PET-OMat-S (machine-learned potential) run on Ag-Mg-Tl compound Ag4Mg5Tl (P4/mmm), +1.5% biaxial strain in the (001) plane finished: strain energy per atom = 1.835 meV atom⁻¹, mean in-plane stress (negative in compression) = 0.971 GPa